First-principles data

When Hg substituting for Au in AuPS4 [I-4] (1 in 4) is calculated with r²SCAN, the average nearest-neighbor distance at the 4-coordinate dopant site is 2.565 Å and the change in cell volume per atom is 3.004 %.
When a Ga substitutional on Si (GaSi) (site 1 of 5) in PbSi5C6 [P3m1] (1 in 15) is calculated with PBEsol (remark: doubtful), the average nearest-neighbor distance at the 4-coordinate dopant site is 2.062 Å.
We ran r²SCAN on Rb substituting for Ag in AgCrSe2 [R3m] (1 in 7) and found that its average nearest-neighbor distance at the 4-coordinate dopant site is 3.042 Å and its change in cell volume per atom is 4.111 %.
When a Ga substitutional on Si (GaSi) (site 4 of 5) in SnSi5C6 [P3m1] (1 in 15) is calculated with PBE (remark: doubtful), the average nearest-neighbor distance at the 4-coordinate dopant site is 2.029 Å.
When a Ga substitutional on Si (GaSi) (site 1 of 3) in 6H-SiC [P6_3mc] (4.17% Ga) is calculated with PBE (remark: doubtful), the average nearest-neighbor distance at the 4-coordinate dopant site is 2.006 Å.
We ran r²SCAN on Mo substituting for As in NbAsO5 [P4/nmm] (1 in 4) and found that its average nearest-neighbor distance at the 4-coordinate dopant site is 1.790 Å and its change in cell volume per atom is 1.889 %.
When Pb substituting for Al in CuAlAsBr [I212121] (under -1.6% of biaxial strain in the (001) plane (on the ordered crystal's own axes), 12.5% Pb) is calculated with PBE, the average nearest-neighbor distance at the 4-coordinate dopant site is 3.039 Å and the change in cell volume per atom is 7.626 %.
We ran PBEsol on a Ge substitutional on Si (GeSi) (site 2 of 2) in ZrHfSi2O8 [I-4m2] (1 in 6) (remark: doubtful) and found that its average nearest-neighbor distance at the 4-coordinate dopant site is 1.747 Å.
When a Hf substitutional on Zr (HfZr) in ZrCaO3 [P3m1] (under +2% of biaxial strain in the (0001) plane (on the ordered crystal's own axes), 1 in 6) is calculated with LDA (remark: doubtful), the average nearest-neighbor distance at the 4-coordinate dopant site is 2.053 Å.
We ran PBEsol on Ag substituting for Si in HfSiO4 [F-43m] (1 in 4) and found that its average nearest-neighbor distance at the 4-coordinate dopant site is 1.940 Å.
When a Ga substitutional on Si (GaSi) (next to 4 Si) in SiGe [P-3m1] (under -1.2% of biaxial strain in the (0001) plane, 6.25% Ga) is calculated with PBEsol (remark: doubtful), the average nearest-neighbor distance at the 4-coordinate dopant site is 2.393 Å.
We ran rev-vdW-DF2 on a Te substitutional on P (TeP) in HgCdPCl [Pmm2] (25% Te) and found that its average nearest-neighbor distance at the 4-coordinate dopant site is 2.888 Å and its change in cell volume per atom is -1.280 %.